At the r²SCAN level, a neutral missing Hf atom (VHf) (8-fold site) in Hf₃TaRu₂ in P4/mmm (cell size N_atoms = 24) shows an average DOS within approximately ±0.4 eV of the Fermi level of 0.705 states/eV per atom.
According to AM05, Ti₃TaMo₈ in Immm has an average DOS within approximately ±0.4 eV of the Fermi level of 0.780 states/eV per atom.
According to r²SCAN, W2Ni5Pt in Fmmm (close pair) has an average DOS within approximately ±0.4 eV of the Fermi level of 0.395 states/eV per atom and a defect–defect interaction energy (negative if attractive) of 0.287 eV.
According to MS0, Pb substituting for La in La2NiO4 in Cmce (25% Pb) has an average DOS within approximately ±0.4 eV of the Fermi level of 0.075 states/eV per atom, a spin polarisation of the electronic states near the Fermi level of 99.54 %, a M_tot per cell of 3 μ_B and a largest on-site spin moment of 1.386 μ_B.
According to r2SCAN+SOC, a Li substitutional on Cu (LiCu) (next to 10 Cu and 2 Rh) in RhCu₈ in I4/mmm (on 1 of 24 sublattice sites) has an average DOS within approximately ±0.4 eV of the Fermi level of 0.427 states/eV per atom.
According to HSE06+D3(BJ), Re substituting for Ta (14-fold site) in Ta2Se in P4/nmm (1 in 16) has an average DOS within approximately ±0.4 eV of the Fermi level of 0.462 states/eV per atom.
At the r²SCAN level, a neutral Zn-on-Pt antisite (ZnPt) in SrPtCuZn in R3m (cell size N_atoms = 32) shows an average DOS within approximately ±0.4 eV of the Fermi level of 0.364 states/eV per atom.
According to HSE06, Hg substituting for Al in Au7Al3 in P63mc (1 in 12) has an average DOS within approximately ±0.4 eV of the Fermi level of 0.232 states/eV per atom.